| formula | case | theory | remark | result |
|---|---|---|---|---|
| wurtzite AlN with In on 4.17% of the cation sites and Lu on 4.17% of the cation sites | stress-free, one quasi-random Al44In2Lu2N48 cell, single domain | LDA | not checked against measurements | C11 367 GPa; C12 143 GPa; C13 117 GPa; C33 340 GPa; C44 107 GPa |
| indium-doped wurtzite Al<sub>0.83</sub>Sc<sub>0.17</sub>N (12.5% of cation sites) | σ = 0, monodomain, single SQS configuration, Al<sub>34</sub>Sc<sub>8</sub>In<sub>6</sub>N<sub>48</sub> | r²SCAN+rVV10 | not checked against measurements | C11 324 GPa; C12 142 GPa; C13 122 GPa; C33 280 GPa; C44 96 GPa |
| AlN (wurtzite), Li content 16.7% and Ta content 16.7% of cation sites | σ = 0, monodomain, single SQS configuration, Al<sub>32</sub>Li<sub>8</sub>Ta<sub>8</sub>N<sub>48</sub> | r2SCAN | not checked against measurements | C11 283 GPa; C12 133 GPa; C13 106 GPa; C33 173 GPa; C44 102 GPa |
| vacancy-compensated Mn-doped Pca2₁ HfO<sub>2</sub>, Mn on 3.12% of cation sites and vacancies on 1.56% of O sites | mechanically free, single Hf<sub>31</sub>MnO<sub>63</sub> SQS, monodomain, long axis as 1, polarization as 3, sign of P taken from the fluorite reference | LDA | not checked against measurements | C11 410 GPa; C22 399 GPa; C33 395 GPa; C23 136 GPa; C13 132 GPa; C12 164 GPa |
| boron-doped wurtzite AlN (8.33% of cation sites) | (0001) monodomain film, in-plane biaxial strain -3%, a single quasi-random Al<sub>44</sub>B<sub>4</sub>N<sub>48</sub> configuration | r²SCAN+rVV10 | not checked against measurements | C11 491 GPa; C12 194 GPa; C13 117 GPa; C33 473 GPa; C44 115 GPa |
| lutetium-doped wurtzite GaN (8.33% of cation sites) | (0001) monodomain film, in-plane biaxial strain -2%, a single quasi-random Ga<sub>44</sub>Lu<sub>4</sub>N<sub>48</sub> configuration | LDA | not checked against measurements | C11 359 GPa; C12 165 GPa; C13 123 GPa; C33 390 GPa; C44 81 GPa |
| wurtzite AlN with Nd on 25% of the cation sites | stress-free, one quasi-random Al36Nd12N48 cell, single domain | r²SCAN+rVV10 | not checked against measurements | C11 263 GPa; C12 122 GPa; C13 106 GPa; C33 277 GPa; C44 72 GPa |
| cerium-doped HfO<sub>2</sub> in the polar Pca2_1 phase, Ce on 6.25% of cation sites | (001) film, +1% biaxial strain, Hf<sub>30</sub>Ce<sub>2</sub>O<sub>64</sub> SQS cell, single domain, axis 1 = long axis, axis 3 ∥ P (fluorite reference) | r²SCAN+rVV10 | not checked against measurements | C11 342 GPa; C22 396 GPa; C33 378 GPa; C23 126 GPa; C13 101 GPa; C12 126 GPa |